r2SCAN+rVV10//rev-vdW-DF2 run on Ir(cod)Cp adsorbed on Ir(211) precovered with 7.7 O per nm², 1.82 nm² cell, cod: 1,5-cyclooctadiene (remark: the same calculation in rev-vdW-DF2 missed its lab check on clean surfaces; it binds differently on the clean surface) finished: coverage-induced change in adsorption energy from the clean surface (positive if weaker) = 2.24 eV
RPBE//rev-vdW-DF2 run on Al-precovered Ru(0001) (13.2 Al per nm²) with adsorbed RuCl₂(CO)₃, 1.59 nm² cell (remark: the same calculation in rev-vdW-DF2 missed its lab check on clean surfaces; an adsorbed state may be short-lived; it may split as it lands; the search may have missed a lower arrangement of the layer; the clean surface's cell may differ in width) finished: coverage-induced change in adsorption energy from the clean surface (positive if weaker) = 0.57 eV